Formula, Functional, Remark, Result
one Cs atom on free-standing pristine monolayer 1H-MoTe2, RPBE on r2SCAN+rVV10 geometries, not checked against measurements, "Eb for penetration through the sheet, from the landing site 7.61 eV; out-of-plane migration barrier through the layer, starting at the deepest site 7.63 eV"
"one W atom on substrate-free monolayer 1H-MoSe2 with a Mo-centred vacancy complex that includes all six Se neighbours, three from each face", RPBE on r2SCAN+rVV10 geometries, not checked against measurements; the empty opening is metastable; leaving the opening costs more, "Eb for penetration through the sheet, from the landing site 1.00 eV; out-of-plane migration barrier through the layer, starting at the deepest site 0.97 eV"
single Cu atom on freestanding 1T-HfSe2 monolayer with one Se vacancy in the top Se layer, r2SCAN+rVV10, not checked against measurements, "Ea for penetration of the sheet from above, from the landing site 0.99 eV; activation energy for passing through the sheet from below, starting from the landing site 0.48 eV"
one Ca atom on suspended graphene containing a single C vacancy, HSE06+rVV10 on r2SCAN+rVV10 geometries, not checked against measurements, "Eb for penetration through the sheet, from the landing site 6.31 eV"
single Ga atom adsorbed on a free-standing 1H-MoS2 monolayer containing one substitutional Nb at one Mo site, r2SCAN+rVV10, not checked against measurements, "Eb for penetration through the sheet, from the landing site 6.16 eV"
"one Ti atom on free-standing monolayer 1H-MoS2 with two S vacancies, one in each face and as close as they can be, at 6% biaxial tension", rev-vdW-DF2 on r2SCAN+rVV10 geometries, not checked against measurements; the saddle is unconfirmed; assumes that the spin changes freely; leaving the opening costs more, "Eb for penetration through the sheet, from the landing site 0.88 eV"
one Mg atom on free-standing pristine monolayer 1T-SnS2, HSE06+rVV10 on r2SCAN+rVV10 geometries, not checked against measurements; may not be converged, "Eb for penetration through the sheet, from the landing site 3.53 eV"
Pt on free-standing pristine 1L h-BN under +4% biaxial strain (tensile), rev-vdW-DF2 on r2SCAN+rVV10 geometries, not checked against measurements, "Eb for penetration through the sheet, from the landing site 4.73 eV"